## GaN in the flat-layer P6_3/mmc-type hexagonal structure (planarity imposed), with Mg on 16.7% and Ge on 16.7% of cation sites, unstressed, disorder represented by a single Ga32Mg8Ge8N48 quasirandom cell
DFT-r2SCAN results
remark: not checked against measurements
relative energy with respect to the wurtzite phase: 416.7 meV per formula unit

## the aqueous cleavage of the Si-O bond of Si(OSiH3)(OH)F-OSiH3 (a cluster model of SiO2) by HF2⁻ with NH4⁺, 3 further explicit waters, etchant at 1 mol/L, its parts already together, associative path
ωB97M-V/SMD//B3LYP-D4 results
remark: this method missed its lab check; the change with temperature is unreliable
Gibbs free energy barrier at 80 °C (largest rise from the reactants or any preceding minimum): 52.0 kJ/mol
log10 of the Eyring rate constant per bond (s⁻¹) at 80 °C and 1 M preassociated etchant: 5.2

## (001)-oriented ferroelectric KNbO3 film (P4mm) sandwiched between short-circuited ruthenium-terminated RuAl(001) electrodes, 16 cation-plane slab terminated by NbO2 at the bottom and KO at the top, RuAl electrodes (CsCl structure type) strained in-plane to the film, abrupt interfaces, single-domain polarization
TASK on r2SCAN+rVV10 geometries results
remark: not checked against measurements; the electrode is strained by up to 5.8%; sensitive to the k-mesh; carriers spilled into the film in r2SCAN+rVV10, so barriers and fields reflect a pinned band edge, not the interface
Δ[(φn,top + φn,bottom)/2] between polarization states (up − down): 0.29 eV

## Ta4N5 in I4/m, interstitial Pt
DFT-r2SCAN results
partial charge on platinum from Bader analysis: -0.05 e
μ(Pt): 0 Bohr magnetons
V_rel: 10.8 Å³
minimum Pt-N distance: 1.99 angstrom